Simulation summary

Compound  Symmetry  System  Functional  Result
Sr2MgCu  P4mm  -  OFR2  calculated band gap 0.0 eV
Cs2Rb2HFBr2  P2/m  -  DFT-PBEsol  elastic Debye temperature 136.4 K
Mg2STe  P3m1  at 4 GPa  DFT-PBEsol  volume 25 Å³/atom
Nb10SnPb  C2/m  -2.25% uniaxial strain along [100]  HSEsol  volume 18 Å³/atom